Zr2NbCN2 (I4/mmm) was studied in r2SCAN-L, where its density of states within about 0.4 eV of the Fermi level equals 0.319 states/eV per atom.